The N_O–N_O center in hexagonal La2O3 in P-3m1 was studied in HSE06 hybrid DFT (remark: the host may rearrange around N_O–N_O(+8); N_O–N_O(+8) may not be converged; the host may rearrange around N_O(+7); N_O(+7) may not be converged; a level of N_O–N_O may be missing), where its association energy for Fermi level at the host's own trapped hole's level (positive if bound) equals -3.67 eV.
The Vac_Bi defect in monoclinic AcBi3S6 in P21/m (Wyckoff site 2e at 0.06, 0.25, 0.16, growth conditions giving the lowest defect formation energy) was studied in r2SCAN+rVV10 with HSE06 band edges (remark: further charges may be stable), where its energy of defect formation with the Fermi level at the gap centre equals 1.76 eV.
the (110) tetragonal U2Co2Al surface in P4/mbm (terminated by a half layer of U2Co2, with Co beneath) was studied in r2SCAN meta-GGA, where its atom-projected moment m of the Co atoms closest to the surface equals 1.15 Bohr magnetons and its atom-projected moment m of the U atoms closest to the surface equals 1.97 Bohr magnetons.
Within r2SCAN meta-GGA, a disordered solid solution of ZnTixGe1−xO3 (x = 0.25) in R-3 is found to have a volume per atom of 10.0 Å3/atom.
Within r2SCAN meta-GGA, the (11-22) surface of CaTiTeO6 in P312 (ending in O over 2 O) is found to have a calculated surface bandgap Eg of 2.51 eV.
Within r2SCAN with HSE06 band edges, the Zr_Y defect in tetragonal Ba3Y2O6 in I4/mmm (in the growth environment that most promotes this defect) is found to have an energy of defect formation with the Fermi level at the gap centre of -1.31 eV.
Within PBE0, the Vac_O–Al_Zn center in monoclinic InGaZnO4 in P2/m (chemically ordered alloy) is found to have an association energy for Al_Zn⁺¹ + Vac_O⁺² -> (Al_Zn-Vac_O)⁺³ (positive if bound) of -0.85 eV and an association energy for Al_Zn⁺¹ + Vac_O⁰ -> (Al_Zn-Vac_O)⁺¹ (positive if bound) of -0.42 eV.
The (102) surface of Mg4(CN2)N2 in Pnma (ending in N (out of MgCN5) over C (out of MgC), Mg (out of MgC), Mg, MgN, MgCN4 (out of MgCN5) and 2 N) was studied in r2SCAN meta-GGA, where its work function Φ equals 3.83 eV.
Within r2SCAN with HSE06 band edges, the S_N defect in monoclinic Y5ScN6 in C2/m (8j site at (0.24, 0.34, 0.75)) is found to have a charge-state transition level (+1/0) referenced to the VBM of 1.07 eV and a charge-state transition level (+1/0) under the CBM of 0.00 eV.
The B_Se defect in monoclinic Tl3BSe3 in P21/m (Wyck. 4f, x/a = 0.25, y/b = 0.58, z/c = 0.17) was studied in r2SCAN+rVV10 with HSE06 band edges (remark: From another starting structure this defect rearranged the whole cell, so a lower form exists, its energies are upper limits, and its levels may be wrong), where its ZPL of the conduction-band-to-defect transition (initial charge state +1) equals 0.65 eV, its Franck–Condon shift for electron capture at charge +1 equals 0.35 eV, its mean energy of the phonons coupled to electron capture by a center of charge +1 equals 49 meV and its classical activation energy for non-radiative electron capture by a centre of charge +1 equals 0.06 eV.
Within r2SCAN meta-GGA, the (10-10) hexagonal Ho3CuSiS7 surface in P63 (S-terminated, with S and Ho beneath) is found to have a surface energy per unit area of 0.68 J/m2.
Within r2SCAN with HSE06 band edges, interstitial Se in Zn5Se4S in R3m is found to have a charge-state transition level (+1/0) referenced to the VBM of 0.07 eV and a charge-state transition level (+1/0) under the CBM of 2.38 eV.
the (001) monoclinic Cs2PaF7 surface in C2/c (F-terminated, with F and Cs beneath) was studied in r2SCAN meta-GGA, where its surface energy per unit area equals 0.20 J/m2.
The (001) surface of FeCl2·2H2O in C2/m (ending in Cl over 2 H) was studied in r2SCAN+U+rVV10, where its surface energy per unit area equals 0.45 J/m2.
Within HSE06 hybrid DFT, the (001) surface of MgZnPtO4 in Imma (ending in Zn over 2 O, from the bulk band edges) is found to have an ionization potential (IP) of 5.64 eV.
The Nb_Hf defect in monoclinic Hf2TeS6 in C2/m (in the growth environment that most promotes this defect) was studied in r2SCAN+rVV10 with HSE06 band edges (remark: further charges may be stable), where its formation energy at the VBM for charge state +1 equals -0.21 eV, its formation energy at the VBM for charge state 0 equals 0.84 eV and its formation energy at the VBM for charge state -1 equals 2.17 eV.
the (001) monoclinic Cu2CdGeSe2S2 surface in C2 (terminated by a half layer of Cd, with Se beneath, from the bulk band edges) was studied in r2SCAN meta-GGA, where its ionization potential (IP) equals 4.89 eV.
Within r2SCAN with HSE06 band edges, the Al_i defect in monoclinic ordered Ga0.125Al0.875N in Cm (in the growth environment that most promotes this defect) is found to have a formation energy at the VBM for charge state -3 of 26.50 eV.
the (11-20) rhombohedral SnBi3 surface in R-3m (terminated by a half layer of SnBi, with 2 Bi beneath) was studied in r2SCAN+rVV10, where its surface energy per unit area equals 0.57 J/m2.
Within r2SCAN meta-GGA, the (100) tetragonal InO surface in I4/mmm (InO-terminated, with InO beneath) is found to have an outward displacement of the outermost In atoms relative to the slab centre of -0.10 Å and an outward displacement of the outermost O atoms relative to the slab centre of 0.00 Å.
The (111) surface of BiCuO2 in C2/m (ending in O over O and Bi2Cu2) was studied in r2SCAN meta-GGA, where its surface energy per unit area equals 0.22 J/m2.
Within r2SCAN+U, the (010) orthorhombic Li2FeBr4 surface in Cmmm (terminated by a half layer of FeBr2, with Br beneath, from the bulk band edges) is found to have an ionization potential (IP) of 6.67 eV.
Within r2SCAN meta-GGA, paired Cu-on-Fe and Fe-on-Cu antisites in stannite-type Cu2FeGeS4 (charge: 0) is found to have a defect formation energy E_form of a closely spaced antisite pair of 0.28 eV.
The H_i defect in orthorhombic Ca2SnO4 in Pbam was studied in HSE06 hybrid DFT, where its charge-state transition level (+1/-1) referenced to the VBM equals 3.75 eV and its charge-state transition level (+1/-1) under the CBM equals 0.78 eV.
Within r2SCAN+U, a disordered solid solution of LaxY1−xVO3 (x = 0.75) in P21/c is found to have a volume per atom of 12.0 Å3/atom.
Within r2SCAN meta-GGA, the (10-10) hexagonal YAuSi surface in P63/mmc (terminated by Au (out of AuSi), with Si (out of AuSi) and 2 Y beneath) is found to have an outward displacement of the outermost Au atoms relative to the slab centre of -0.27 Å.
Within HSE06 hybrid DFT, the Zr_Al–C_O center in corundum (Al2O3) (remark: C_O–Zr_Al(+4) may not be converged; the host may rearrange around C_O–Zr_Al(+4)) is found to have a total magnetic moment in charge state +4 of 1 Bohr magnetons.
Within r2SCAN meta-GGA, the S_O–C_O center in monoclinic HfO2 (remark: C_O–S_O(+6) may not be converged; C_O–S_O(+4) may not be converged; a level of C_O–S_O may be missing) is found to have a charge-state transition level (+6/+4) referenced to the VBM of 1.44 eV.
Within HSE06 hybrid DFT, N on S's site in HfS2 in R-3m (remark: further charges may be stable) is found to have a charge-state transition level (+1/-1) referenced to the VBM of 0.04 eV and a charge-state transition level (+1/-1) under the CBM of 1.74 eV.
The Mg_La defect in monoclinic CaLaAgTe3 in P21/m (in the growth environment that most promotes this defect) was studied in r2SCAN+rVV10 with HSE06 band edges, where its energy of defect formation with the Fermi level at the gap centre equals 0.95 eV.
Within r2SCAN meta-GGA, the (010) orthorhombic Ca2RhCuGa surface in Imm2 (Ca-terminated, with RhCuGa beneath) is found to have an outward displacement of the outermost Ca atoms relative to the slab centre of -0.13 Å.
The (110) surface of V6MnGa in Pm-3 (ending in half a plane of V over 2 V and MnGa) was studied in r2SCAN meta-GGA, where its outward displacement of the outermost V atoms relative to the slab centre equals -0.20 Å.